At the r2SCAN+rVV10 level, rhombohedral BaPb2C2O6F2 [R-3m, #166] shows a bulk elastic modulus of 60 GPa. At the DFT-r2SCAN level, cubic AlMnFe2 [F-43m, #216] shows an abs. cross section per particle volume (small sphere in water, 400–700 nm) of 17 μm²/μm³ and an abs. cross section per particle volume (small sphere in water, 700–1350 nm) of 7.0 μm²/μm³.